Computed values

[PET-OMAD-S (machine-learned potential)] sodium barium strontium arsenide (Na2BaSrAs2) (P-4m2, no. 115): bulk modulus K = 28 GPa